[optB88-vdW] Al3PtPd2 (P4/mmm): E_form = -0.9 eV per atom
[optB86b-vdW] Zn2NiCoZr2Sc2 (I4mm) (remark: doubtful: it includes the strain energy of another functional's geometry): E_form = -0.4 eV per atom
[r2SCAN meta-GGA] Al2La2Te (R-3m): E_form = -1.1 eV per atom
[RPA@r2SCAN] NbScB2 (Amm2): E_form = -0.6 eV per atom
[r2SCAN meta-GGA] In2AlPAs2 (Cm): E_form = -0.5 eV per atom
[SCAN] AlAgZr2 (I4/mmm) (remark: doubtful: it includes the strain energy of another functional's geometry): E_form = -0.3 eV per atom
[HSE06 hybrid DFT] ZnRh2In (Fm-3m): E_form = -0.6 eV per atom
[DFT-LDA] Ga5As4Sb (Imm2) (remark: doubtful: it includes the strain energy of another functional's geometry): E_form = -0.3 eV per atom
[r2SCAN meta-GGA] ZnSrSi (P63/mmc): E_form = -0.5 eV per atom
[HSE06 hybrid DFT] Zn3Mg2S2Se3 (R3m): E_form = -1.1 eV per atom
[optB88-vdW] NbInO4 (F-43m): E_form = -2.2 eV per atom
[HSE06 hybrid DFT] Cu2MgBa (R-3m): E_form = -0.1 eV per atom
[vdW-DF-C09] In4HgSb4Se (R3m) (remark: doubtful: it includes the strain energy of another functional's geometry): E_form = -0.1 eV per atom
[r2SCAN meta-GGA] GaNiP (F-43m): E_form = -0.3 eV per atom
[DFT (PBEsol)] Ga6AlP3Sb4 (R3m): E_form = -0.2 eV per atom
[PET-OMat-S (machine-learned potential)] Hg3CdSe4 (I-42m): E_form = -0.3 eV per atom
[optB88-vdW] Ru3Nb (I4/mmm): E_form = -0.1 eV per atom
[vdW-DF-C09] Ni2Nb (Cmcm) (remark: doubtful: it includes the strain energy of another functional's geometry): E_form = -0.3 eV per atom
[HSE06 hybrid DFT] Rb2PdF3Br (Amm2) (remark: doubtful: it includes the strain energy of another functional's geometry): E_form = -2.1 eV per atom
[mBEEF] AlLa2Y (I-4m2): E_form = -0.2 eV per atom
[r2SCAN meta-GGA] CaBaGeS4 (P21/m): E_form = -1.7 eV per atom
[DFT (PBEsol)] NaAg3ZrTe4 (P-43m): E_form = -0.5 eV per atom
[DFT (PBEsol)] CaSrNI (P63mc): E_form = -1.3 eV per atom
[HSE06 hybrid DFT] V3Mo3Si2 (R32): E_form = -0.6 eV per atom
[r2SCAN meta-GGA] BiLu2PO6 (R3m): E_form = -2.6 eV per atom
[DFT-LDA] ZnPb2S3 (Cmcm): E_form = -0.6 eV per atom
[rMS-RPBEl] SrSc2O4 (Pnma) (remark: doubtful: it includes the strain energy of another functional's geometry): E_form = -3.2 eV per atom
[AM05] ScCdNi4 (F-43m) (remark: doubtful: it includes the strain energy of another functional's geometry): E_form = -0.4 eV per atom
[DFT (PBEsol)] CaS2 (C2/c): E_form = -1.4 eV per atom
[r2SCAN+SOC] V4CN (P-3m1): E_form = -0.8 eV per atom
[DFT (PBEsol)] MgNiPdAl (I4/mmm): E_form = -0.6 eV per atom
[DFT-LDA] V5Ge (Cmmm): E_form = -0.2 eV per atom